We ran r²SCAN on CsCl-type MnHg and found that its magnetization M is 0.00 μB per atom.